Computed values

With hybrid DFT (HSE06), we obtain for tetragonal AlMo₄Nb₅ (P4/mmm) a DOS near EF (about ±0.4 eV) of 0.490 states/eV per atom.

With HISS, we obtain for a Bi_{Sb} center in hexagonal Sc₂AsSb (P6₃/mmc) (1-in-8 replacement) (remark: doubtful) a DOS near EF (about ±0.4 eV) of 0.106 states/eV per atom.

Calculations on a Li_{Ag} center (site 2 of 3) in tetragonal Ag₃MgCa₄ (P4/mmm) (1-in-12 replacement) with hybrid DFT (HSE06) yield a DOS near EF (about ±0.4 eV) of 0.637 states/eV per atom.

Calculations on Ru substituting for Rh in La6RhCo (R-3) (1 in 4) with r2SCAN+rVV10 yield a DOS near EF (about ±0.4 eV) of 1.065 states/eV per atom.

With DFT-PBEsol, we obtain for a Mo_{Ti} center in hexagonal In₃PdIrTi₃ (P6̄) (1-in-9 replacement) a DOS near EF (about ±0.4 eV) of 0.688 states/eV per atom.

Calculations on a neutral Ga_{Pd} center in tetragonal AlGa₄Pd (I4/mcm) (24-atom supercell) with DFT (LDA) (remark: doubtful) yield a DOS near EF (about ±0.4 eV) of 0.296 states/eV per atom.

With r2SCAN+SOC, we obtain for trigonal Sn₄AuPd₆Cu (P3̄m1) a DOS near EF (about ±0.4 eV) of 0.342 states/eV per atom.

Calculations on Cd substituting for Pd (site 2 of 2) in Zr8RhPd3 (P4/mmm) (1 in 12) with DFT-PBEsol yield a DOS near EF (about ±0.4 eV) of 0.768 states/eV per atom.

Calculations on monoclinic MoNbZr₆C₈ (C2/m) with hybrid DFT (HSE06) yield a DOS near EF (about ±0.4 eV) of 0.187 states/eV per atom.

Calculations on monoclinic Al₆Cu₆Ca (C2/m) with AM05 yield a DOS near EF (about ±0.4 eV) of 0.283 states/eV per atom.

Calculations on a Ti_{V} center in L12 Rh₃V (1-in-8 replacement) with hybrid DFT (HSE06) yield a DOS near EF (about ±0.4 eV) of 0.423 states/eV per atom.

With DFT (r2SCAN), we obtain for monoclinic Ga₆In₂N₇Sb (Pm) a DOS near EF (about ±0.4 eV) of 0.093 states/eV per atom.

Calculations on a neutral V_{Zr} center in a sheet of TaZr₂Se₆ (36-atom supercell) with DFT (LDA) yield a DOS near EF (about ±0.4 eV) of 0.177 states/eV per atom.

Calculations on a Zn_{As} center in cubic Ag₃AsO₄ (P4̄3n) (1-in-4 replacement) with r2SCAN+rVV10 yield a DOS near EF (about ±0.4 eV) of 0.468 states/eV per atom.

Calculations on monoclinic Sn₄Zn₄Ca₂SrBa (C2/m) with vdW-DF3-opt1 yield a DOS near EF (about ±0.4 eV) of 0.256 states/eV per atom and a mixing energy relative to BaCaZn₂Sn₂ and SrCaZn₂Sn₂ in the P3̄m1 structure of 3.550 meV per atom.

With HISS, we obtain for an Ag_{Ru} center in tetragonal Ru₂MgGe₂ (I4/mmm) (1-in-10 replacement) a DOS near EF (about ±0.4 eV) of 0.296 states/eV per atom.

Calculations on a Cd_{Ag} center in tetragonal Ga₂AgSe₄ (P4̄2m) (1-in-4 replacement) with hybrid DFT (HSE06) yield a DOS near EF (about ±0.4 eV) of 0.360 states/eV per atom.

With DFT-PBEsol, we obtain for a Zr_{Hf} center (site 3 of 3) in tetragonal InHf₅ (P4/mmm) (1-in-20 replacement) a DOS near EF (about ±0.4 eV) of 1.068 states/eV per atom.

With hybrid DFT (HSE06), we obtain for cubic BiAuPd₂ (Fm3̄m) a DOS near EF (about ±0.4 eV) of 0.288 states/eV per atom.

With DFT (LDA), we obtain for tetragonal AuBa₂Te₂F₂ (P4̄m2) a DOS near EF (about ±0.4 eV) of 0.444 states/eV per atom.

With hybrid DFT (HSE06), we obtain for a neutral Y-on-Ca antisite (next to 10 Ca and 2 Y) in Ca8Y (I4/mmm) (27-atom cell) a DOS near EF (about ±0.4 eV) of 0.975 states/eV per atom.

With DFT (r2SCAN), we obtain for Nb substituting for V (site 1 of 3) in V5Al (C2/m) (1 in 20) a DOS near EF (about ±0.4 eV) of 1.003 states/eV per atom.

Calculations on trigonal MoTi₂HfN₄ (P3̄m1) with rMS-RPBEl yield a DOS near EF (about ±0.4 eV) of 0.444 states/eV per atom.

With r2SCAN+SOC, we obtain for a neutral Caᵢ center in tetragonal Au₄Ca₃Sr (P4/mmm) (32-atom supercell) a DOS near EF (about ±0.4 eV) of 0.551 states/eV per atom.